First-principles data

Calculations on cubic MgRh2O4(100) with a MoSi2-type OsAl2(001) overlayer with r2SCAN+rVV10 with HSE06 band edges yield a valence band offset of OsAl2 with respect to MgRh2O4 of 0.98 eV and a conduction band offset of OsAl2 with respect to MgRh2O4 of -1.10 eV.